First-principles data

NaLi3C2O6 (C2/m) | DFT-r2SCAN (remark: doubtful) | orientationally averaged effective hole mass (harmonic average): 2.752 m_0
3R-MoS2, isolated sheet, 3 layers | non-SCC DFTB+LJ (tight binding) | orientationally averaged effective hole mass (harmonic average): 0.624 m_0
CsRbNaScF6 (#216) | DFT-PBEsol (remark: doubtful) | orientationally averaged effective hole mass (harmonic average): 8.570 m_0
YNbO4 (#13) | DFT-PBE | orientationally averaged effective hole mass (harmonic average): 1.742 m_0
β-CdH2O2 | rev-vdW-DF2 | orientationally averaged effective hole mass (harmonic average): 1.176 m_0
RbYCdN2 (#16) | DFT-PBEsol (remark: doubtful) | orientationally averaged effective hole mass (harmonic average): 2.612 m_0
YAlO3 (#155) | DFT (LDA) (remark: doubtful) | orientationally averaged effective hole mass (harmonic average): 1.672 m_0
ordered Na1.5Li0.5CO3 (#8) | DFT-PBEsol (remark: doubtful) | orientationally averaged effective hole mass (harmonic average): 2.878 m_0
zincblende ZnTe | RPBE | orientationally averaged effective hole mass (harmonic average): 0.185 m_0; vs observed: hole mass = 0.6 m_e (300 K)
ordered PbZr0.5Hf0.5O3 (#87) | optB88-vdW | orientationally averaged effective hole mass (harmonic average): 0.770 m_0
ordered TlGaTe1.5Se0.5 (#42) | DFT-PBEsol (remark: doubtful: the gap is so narrow that the bands may be inverted) | orientationally averaged effective hole mass (harmonic average): 0.353 m_0
Sn3Se2S4 (#2) | r²SCAN+D3(BJ) | orientationally averaged effective hole mass (harmonic average): 0.813 m_0
FeOCl-type ZrNI | r²SCAN+D3(BJ) | orientationally averaged effective hole mass (harmonic average): 0.406 m_0
ordered AgAl0.5In0.5Cl4 (#2) | PBE+D3(BJ) (remark: doubtful) | orientationally averaged effective hole mass (harmonic average): 3.836 m_0
α-PtO2 (#164), isolated sheet, 3 layers | r²SCAN+D3(BJ) | orientationally averaged effective hole mass (harmonic average): 1.967 m_0
glaserite-type K1.5Na0.5SeO4 (#164) | DFT-r2SCAN (remark: doubtful) | orientationally averaged effective hole mass (harmonic average): 5.717 m_0
NaLiPNbS6 (#146) | DFT-PBEsol | orientationally averaged effective hole mass (harmonic average): 1.279 m_0
Na8TiSn3O12 (C2) | WC (remark: doubtful) | orientationally averaged effective hole mass (harmonic average): 5.138 m_0
In3Ga3Se5Te (#8), isolated sheet, 1 layer | PBE+D3(BJ) (remark: doubtful) | orientationally averaged effective hole mass (harmonic average): 3.643 m_0
SnGeSi4O12 (#5) | MS2 (remark: doubtful) | orientationally averaged effective hole mass (harmonic average): 2.969 m_0
Al4GeO8 (C2/m) | DFT (LDA) | orientationally averaged effective hole mass (harmonic average): 4.242 m_0
ordered W0.5Mo0.5S1.5Te0.5 (#6) | DFT (LDA) | orientationally averaged effective hole mass (harmonic average): 0.944 m_0
ordered AlP0.2As0.8 (#82) | DFT (LDA) | orientationally averaged effective hole mass (harmonic average): 0.252 m_0
Mg3ZnS3Se (Pmm2) | DFT-r2SCAN (remark: doubtful) | orientationally averaged effective hole mass (harmonic average): 0.670 m_0
ordered ZnS0.4Se0.4Te0.2 (#44) | DFT-PBEsol (remark: doubtful) | orientationally averaged effective hole mass (harmonic average): 0.276 m_0
MgCdZn4O6 (#143) | DFT (LDA) | orientationally averaged effective hole mass (harmonic average): 0.497 m_0
Cs3SnPb2Br9 (#164) | DFT-r2SCAN | orientationally averaged effective hole mass (harmonic average): 0.139 m_0
Cd6SeTe5 (#8) | DFT (LDA) | orientationally averaged effective hole mass (harmonic average): 0.136 m_0
Li2SeO4 (#63) | PBE+D3(BJ) | orientationally averaged effective hole mass (harmonic average): 2.356 m_0
ordered Lu2Mg0.5Hg0.5S4 (#216) | mBJ | orientationally averaged effective hole mass (harmonic average): 0.658 m_0
ScGa3In2N6 (#6) | RPBE | orientationally averaged effective hole mass (harmonic average): 0.591 m_0
ZnF2 (#180) | GLLB-SC | orientationally averaged effective hole mass (harmonic average): 2.238 m_0